Calculated properties

Compound  Space group  Theory  Mean Eu-site bond distance (CN = 6) [angstrom]
monoclinic Bi4 Eu1 Mg4 Yb1  C2/m  GGA-PBEsol  3.292